DFT results

optB86b-vdW gives a 4-layer stack of BN in Ab Bc Ca Bc stacking (sites lettered from the bottom, anions in capitals) (remark: not checked against measurements; this method probably binds layers somewhat too strongly) an interlayer binding energy per van der Waals gap of 25.32 meV Å⁻².
rev-vdW-DF2 predicts that GaS with N = 4 layers in AbbA BccB CaaC AbbA stacking (sites labeled bottom to top, uppercase for anions and lowercase for cations) (remark: not checked against measurements; this method probably binds layers somewhat too strongly) has an interlayer binding energy per van der Waals gap of 15.89 meV Å⁻².